Simulation summary

CH3C(CH3)NCCH3(ads) → CH3C(CH3)N(ads) + CH3C(ads) on Ni2Al3(10-11) with Al termination by r²SCAN+rVV10//rev-vdW-DF2 (remark: the same calculation in rev-vdW-DF2 missed its lab check) -> barrier height from the adsorbed reactant to the transition state 0.89 eV
(CH3)3CNH2(ad) → CH3C(CH2)(CH3)NH2(ad) + H(ad) on EtCp/Ir(111) (EtCp precoverage 1.9 × 10¹⁴ cm⁻²), slab cell with a surface area of 1.61 nm² by rev-vdW-DF2 (remark: this method missed its lab check on clean surfaces' barriers) -> barrier height from the adsorbed reactant to the transition state 0.92 eV